[r²SCAN] orthorhombic Rh3Pt2Ga3 [Immm, No. 71]: Rh 4d PDOS at E_F (states/eV/Rh atom) = 0.93, Pt 5d PDOS at E_F (states/eV/Pt atom) = 0.70, Ga 4s PDOS at E_F (states/eV/Ga atom) = 0.038, Ga 4p PDOS at E_F (states/eV/Ga atom) = 0.14
[r²SCAN] orthorhombic ZrPdCu2 [Cmcm, No. 63]: Zr 4d PDOS at E_F (states/eV/Zr atom) = 0.81, Pd 4d PDOS at E_F (states/eV/Pd atom) = 0.14, Cu 3d PDOS at E_F (states/eV/Cu atom) = 0.094
[r²SCAN] monoclinic Mg2Pd4Pt3 [C2/m, No. 12]: Pd 4d PDOS at E_F (states/eV/Pd atom) = 0.87, Pt 5d PDOS at E_F (states/eV/Pt atom) = 1.07
[r²SCAN] cubic V3Co3Ga2 [Pn-3m, No. 224]: V 3d PDOS at E_F (states/eV/V atom) = 0.75, Co 3d PDOS at E_F (states/eV/Co atom) = 0.50, Ga 4s PDOS at E_F (states/eV/Ga atom) = 0.016, Ga 4p PDOS at E_F (states/eV/Ga atom) = 0.095
[r²SCAN+rVV10] monoclinic Ba3Bi2Sb4 [C2/m, No. 12]: Ba 5d PDOS at E_F (states/eV/Ba atom) = 0.14, Bi 6s PDOS at E_F (states/eV/Bi atom) = 0.011, Bi 6p PDOS at E_F (states/eV/Bi atom) = 0.20, Sb 5s PDOS at E_F (states/eV/Sb atom) = 0.018, Sb 5p PDOS at E_F (states/eV/Sb atom) = 0.16
[r²SCAN] Zr2VPdN [P4/mmm]: Zr 4d PDOS at E_F (states/eV/Zr atom) = 0.43, V 3d PDOS at E_F (states/eV/V atom) = 0.22, Pd 4d PDOS at E_F (states/eV/Pd atom) = 0.20, N 2p PDOS at E_F (states/eV/N atom) = 0.016
[r²SCAN+rVV10] monoclinic Ba4PtI3 [P2/c, No. 13]: Ba 5d PDOS at E_F (states/eV/Ba atom) = 0.23, Pt 5d PDOS at E_F (states/eV/Pt atom) = 0.039, I 5p PDOS at E_F (states/eV/I atom) = 0.013
[r²SCAN] orthorhombic Sc4AsO2 [Cccm, No. 66]: Sc 3d PDOS at E_F (states/eV/Sc atom) = 0.63, As 4s PDOS at E_F (states/eV/As atom) = 0.005, As 4p PDOS at E_F (states/eV/As atom) = 0.096, O 2p PDOS at E_F (states/eV/O atom) = 0.064
[r²SCAN] tetragonal Ni9Ge2Si [P4/mmm, No. 123]: Ni 3d PDOS at E_F (states/eV/Ni atom) = 0.62, Ge 4s PDOS at E_F (states/eV/Ge atom) = 0.00, Ge 4p PDOS at E_F (states/eV/Ge atom) = 0.059, Si 3p PDOS at E_F (states/eV/Si atom) = 0.053
[r²SCAN] tetragonal Ti2VRh [P4/mmm, No. 123]: Ti 3d PDOS at E_F (states/eV/Ti atom) = 0.82, V 3d PDOS at E_F (states/eV/V atom) = 0.80, Rh 4d PDOS at E_F (states/eV/Rh atom) = 0.39
[r²SCAN] cubic MgRhPdSb [F-43m, No. 216]: Rh 4d PDOS at E_F (states/eV/Rh atom) = 0.95, Pd 4d PDOS at E_F (states/eV/Pd atom) = 0.31, Sb 5s PDOS at E_F (states/eV/Sb atom) = 0.22, Sb 5p PDOS at E_F (states/eV/Sb atom) = 0.54
[r²SCAN] tetragonal Ca2Mg [P4/mmm, No. 123]: Ca 3d PDOS at E_F (states/eV/Ca atom) = 0.84
[r²SCAN] tetragonal Sr2TiPd4Sb3 [P-4m2, No. 115]: Sr 4d PDOS at E_F (states/eV/Sr atom) = 0.41, Ti 3d PDOS at E_F (states/eV/Ti atom) = 1.08, Pd 4d PDOS at E_F (states/eV/Pd atom) = 0.28, Sb 5s PDOS at E_F (states/eV/Sb atom) = 0.027, Sb 5p PDOS at E_F (states/eV/Sb atom) = 0.46
[r²SCAN] orthorhombic ZrCo2Ni [Cmcm, No. 63]: Zr 4d PDOS at E_F (states/eV/Zr atom) = 0.36, Co 3d PDOS at E_F (states/eV/Co atom) = 0.81, Ni 3d PDOS at E_F (states/eV/Ni atom) = 0.30
[r²SCAN] Pt2GaSi [Pmmn]: Pt 5d PDOS at E_F (states/eV/Pt atom) = 0.19, Ga 4s PDOS at E_F (states/eV/Ga atom) = 0.069, Ga 4p PDOS at E_F (states/eV/Ga atom) = 0.31, Si 3p PDOS at E_F (states/eV/Si atom) = 0.37
[r²SCAN] Pd2ZrIn [P63/mmc]: Pd 4d PDOS at E_F (states/eV/Pd atom) = 0.18, Zr 4d PDOS at E_F (states/eV/Zr atom) = 1.11, In 5s PDOS at E_F (states/eV/In atom) = 0.027, In 5p PDOS at E_F (states/eV/In atom) = 0.64